Simulation summary

Q: What does ωB97X-D3(BJ) give for the oxidative addition reaction Pt(CH2CHCH2)2 + GeH4 → PtH(CH2CHCH2)2(GeH3) in the gas phase?
A: The Hirshfeld charge on Pt in the product is 0.35 e.